Computed values

amorphous SiO2 surface with an OH density of 4.1 nm⁻², MoO2Br2 adsorbed on a full inhibitor layer of (dimethylamino)trimethylsilane (bound by SiMe3(NMe2) + H* → SiC3H9* + C2H7N; 2.8 per nm²), less one molecule per cell,, 10 Pa gas pressure, 1.45 nm² cell by transition-state theory on rev-vdW-DF2//r2SCAN+rVV10 (remark: not checked against measurements; one patch of a glass that a learned potential made; the slab has a lower form; with estimated vibrations) -> log10(equilibrium coverage) of the molecularly adsorbed species at 400 °C, as a fraction of sites and with reactions neglected -10.4
clean Ru(0001), RuO4 adsorbed on a full inhibitor layer of butanal (bound by butanal → C4H7O* + ½ H2; 3.8 per nm²), 10 Pa gas pressure, 1.57 nm² cell by transition-state theory on r2SCAN+rVV10 (remark: not checked against measurements; it binds more strongly between the inhibitors; the adsorbed precursor is ionized, so this holds only at about one per cell; with estimated vibrations) -> log10(equilibrium coverage) of the molecularly adsorbed species at 250 °C, as a fraction of sites and with reactions neglected -1.6